Within AMSET without the carriers' screening of phonons (r²SCAN's bands fitted to HSE06's, with spin-orbit coupling), AsS2 [#4] is found to have a mobility of electrons at 600 K by AMSET of 14 cm²/(V s), a peak power factor with electrons at 600 K by AMSET of 9.9 μW/(cm K²), a Seebeck coefficient with 10¹⁹ electrons per cm³ at 600 K by AMSET of -396 μV/K, a peak figure of merit with electrons at 600 K for an assumed lattice of 0.37, a mobility of electrons at 600 K by AMSET along the second-best axis of 5 cm²/(V s) and a rate at which polar phonons scatter electrons in the pure crystal at 600 K of 149.5 per ps.
Within AMSET without the carriers' screening of phonons (r²SCAN's bands fitted to HSE06's, with spin-orbit coupling), In3AsSe6 [#2] is found to have a mobility of electrons at 600 K by AMSET of 34 cm²/(V s), a peak power factor with electrons at 600 K by AMSET of 7.1 μW/(cm K²), a Seebeck coefficient with 10¹⁹ electrons per cm³ at 600 K by AMSET of -293 μV/K, a peak figure of merit with electrons at 600 K for an assumed lattice of 0.32, a mobility of electrons at 600 K by AMSET along the second-best axis of 34 cm²/(V s) and a rate at which polar phonons scatter electrons in the pure crystal at 600 K of 145.5 per ps.
Within AMSET without the carriers' screening of phonons (r²SCAN's bands fitted to HSE06's, with spin-orbit coupling), AgK2P [#63] is found to have a mobility of electrons at 600 K by AMSET of 18 cm²/(V s), a peak power factor with electrons at 600 K by AMSET of 4.2 μW/(cm K²), a Seebeck coefficient with 10¹⁹ electrons per cm³ at 600 K by AMSET of -302 μV/K, a peak figure of merit with electrons at 600 K for an assumed lattice of 0.20, a mobility of electrons at 600 K by AMSET along the second-best axis of 9 cm²/(V s) and a rate at which polar phonons scatter electrons in the pure crystal at 600 K of 239.2 per ps.
beta-GaS was studied in AMSET without the carriers' screening of phonons (r²SCAN's bands fitted to HSE06's, with spin-orbit coupling), where its mobility of electrons at 600 K by AMSET equals 35 cm²/(V s), its peak power factor with electrons at 600 K by AMSET equals 23.7 μW/(cm K²), its Seebeck coefficient with 10¹⁹ electrons per cm³ at 600 K by AMSET equals -429 μV/K, its peak figure of merit with electrons at 600 K for an assumed lattice equals 0.87, its mobility of electrons at 600 K by AMSET along the second-best axis equals 37 cm²/(V s) and its rate at which polar phonons scatter electrons in the pure crystal at 600 K equals 89.6 per ps.
Within AMSET without the carriers' screening of phonons (r²SCAN's bands fitted to HSE06's, with spin-orbit coupling), ordered ZnTe0.8S0.2 [#44] is found to have a mobility of electrons at 600 K by AMSET of 152 cm²/(V s), a peak power factor with electrons at 600 K by AMSET of 4.7 μW/(cm K²), a Seebeck coefficient with 10¹⁹ electrons per cm³ at 600 K by AMSET of -165 μV/K, a peak figure of merit with electrons at 600 K for an assumed lattice of 0.24, a mobility of electrons at 600 K by AMSET along the second-best axis of 155 cm²/(V s) and a rate at which polar phonons scatter electrons in the pure crystal at 600 K of 62.2 per ps.
chalcopyrite ZnSiAs2 [I-42d] was studied in AMSET without the carriers' screening of phonons (r²SCAN's bands fitted to HSE06's, with spin-orbit coupling), where its mobility of electrons at 600 K by AMSET equals 205 cm²/(V s), its peak power factor with electrons at 600 K by AMSET equals 67.4 μW/(cm K²), its Seebeck coefficient with 10¹⁹ electrons per cm³ at 600 K by AMSET equals -386 μV/K, its peak figure of merit with electrons at 600 K for an assumed lattice equals 1.70, its mobility of electrons at 600 K by AMSET along the second-best axis equals 210 cm²/(V s) and its rate at which polar phonons scatter electrons in the pure crystal at 600 K equals 21.7 per ps.
Within AMSET without the carriers' screening of phonons (r²SCAN's bands fitted to HSE06's, with spin-orbit coupling), ordered Mg0.2Zn0.8Te [#82] (temperature: 600, bands: hse06, carriers: electrons, doping: 19) is found to have a mobility of electrons at 600 K by AMSET of 208 cm²/(V s), a mobility of electrons at 600 K by AMSET along the second-best axis of 207 cm²/(V s), a share of polar phonons in the pure crystal's scattering of electrons at 600 K of 94 %, a rate at which polar phonons scatter electrons in the pure crystal at 600 K of 52.4 per ps, a mobility with 10¹⁹ electrons per cm³ at 600 K by AMSET of 136 cm²/(V s) and a conductivity with 10¹⁹ electrons per cm³ at 600 K by AMSET of 217 S/cm.
ScYSe3 [#63] was studied in AMSET without the carriers' screening of phonons (r²SCAN's bands fitted to HSE06's, with spin-orbit coupling), where its mobility of electrons at 600 K by AMSET equals 16 cm²/(V s), its peak power factor with electrons at 600 K by AMSET equals 5.3 μW/(cm K²), its Seebeck coefficient with 10¹⁹ electrons per cm³ at 600 K by AMSET equals -318 μV/K, its peak figure of merit with electrons at 600 K for an assumed lattice equals 0.24, its mobility of electrons at 600 K by AMSET along the second-best axis equals 12 cm²/(V s) and its rate at which polar phonons scatter electrons in the pure crystal at 600 K equals 189.1 per ps.
Within AMSET without the carriers' screening of phonons (r²SCAN's bands fitted to HSE06's, with spin-orbit coupling), ordered ZnTe0.5S0.5 [#8] is found to have a mobility of electrons at 600 K by AMSET of 124 cm²/(V s), a peak power factor with electrons at 600 K by AMSET of 4.5 μW/(cm K²), a Seebeck coefficient with 10¹⁹ electrons per cm³ at 600 K by AMSET of -171 μV/K, a peak figure of merit with electrons at 600 K for an assumed lattice of 0.22, a mobility of electrons at 600 K by AMSET along the second-best axis of 124 cm²/(V s) and a rate at which polar phonons scatter electrons in the pure crystal at 600 K of 75.6 per ps.
LaRhTeO6 [P-31c] was studied in AMSET without the carriers' screening of phonons (r²SCAN's bands fitted to HSE06's, with spin-orbit coupling), where its mobility of electrons at 600 K by AMSET equals 1 cm²/(V s), its peak power factor with electrons at 600 K by AMSET equals 2.5 μW/(cm K²), its Seebeck coefficient with 10¹⁹ electrons per cm³ at 600 K by AMSET equals -560 μV/K, its peak figure of merit with electrons at 600 K for an assumed lattice equals 0.15, its mobility of electrons at 600 K by AMSET along the second-best axis equals 1 cm²/(V s) and its rate at which polar phonons scatter electrons in the pure crystal at 600 K equals 534.2 per ps.
wurtzite-stannite CdCu2SiSe4 was studied in AMSET without the carriers' screening of phonons (r²SCAN's bands fitted to HSE06's, with spin-orbit coupling), where its mobility of electrons at 600 K by AMSET equals 197 cm²/(V s), its peak power factor with electrons at 600 K by AMSET equals 6.1 μW/(cm K²), its Seebeck coefficient with 10¹⁹ electrons per cm³ at 600 K by AMSET equals -165 μV/K, its peak figure of merit with electrons at 600 K for an assumed lattice equals 0.30, its mobility of electrons at 600 K by AMSET along the second-best axis equals 204 cm²/(V s) and its rate at which polar phonons scatter electrons in the pure crystal at 600 K equals 50.5 per ps.
RuAsTe [P21/c] was studied in AMSET without the carriers' screening of phonons (r²SCAN's bands fitted to HSE06's, with spin-orbit coupling), where its mobility of electrons at 600 K by AMSET equals 29 cm²/(V s), its peak power factor with electrons at 600 K by AMSET equals 33.6 μW/(cm K²), its Seebeck coefficient with 10¹⁹ electrons per cm³ at 600 K by AMSET equals -454 μV/K, its peak figure of merit with electrons at 600 K for an assumed lattice equals 1.10, its mobility of electrons at 600 K by AMSET along the second-best axis equals 34 cm²/(V s) and its rate at which polar phonons scatter electrons in the pure crystal at 600 K equals 56.3 per ps.